DFT results

OH-functionalized amorphous SiO2 at 4.1 OH/nm², etch step (*O)2SiF2 + CH2F2(g) → (*O)SiF3 + *OCH2F (CH2F2 breaking the Si-O back bond; once the site has reacted with 1 HF), reacting Si: initial d(Si-F) = 1.57, 1.58 Å, d(Si-O) = 1.60, 1.61 Å, 1.61 Å bond broken, 1.45 nm² supercell by transition-state theory on HSE06-D3(BJ)//r²SCAN+rVV10 (remark: r2SCAN+rVV10 missed its lab check on barriers; one patch of a glass that a learned potential made; one site of one small amorphous model; the surface is metastable, as it has a lower form) -> log10 of the reaction rate per free site in s⁻¹ from the gas phase at 1 Torr and 25 °C -34.9, log10 of the reaction rate per free site in s⁻¹ from the gas phase at 1 Torr and 250 °C -19.4, log10 of the reaction rate per free site in s⁻¹ from the gas phase at 1 Torr and 600 °C -10.9, decadic logarithm of the barrier-crossing rate constant in s⁻¹ from the adsorbed state at 25 °C -31.2, decadic logarithm of the barrier-crossing rate constant in s⁻¹ from the adsorbed state at 250 °C -12.9, decadic logarithm of the barrier-crossing rate constant in s⁻¹ from the adsorbed state at 600 °C -3.1
Si(100)-(2×1):F with one F on each dimer atom, etch step F2(g) → F (on a further Si and a further Si) + F (on a further Si), with the surface's Si-Si parted (the first reaction of F2 near the Si-Si back bond of (*Si)SiF3; once the site has reacted with 2 F2; Ge in place of one of the site's Si neighbours), 1.18 nm² surface cell by transition-state theory on HSE06-D3(BJ)//r²SCAN+rVV10 (remark: r2SCAN+rVV10 missed its lab check on barriers; another bond may react more easily; the saddle may be that of another motion) -> log10 of the reaction rate per free site (s⁻¹) from the gas at 1 Torr and 25 °C 1.8, log10 of the reaction rate per free site (s⁻¹) from the gas at 1 Torr and 250 °C 2.4, log10 of the reaction rate per free site (s⁻¹) from the gas at 1 Torr and 600 °C 2.8